Computed values

NaLu2NbO6 (space group No. 58) / r2SCAN / ΔHf: -3.26 eV/atom
Cs2RbAu3As2 (space group No. 166) / r2SCAN / ΔHf: -0.58 eV/atom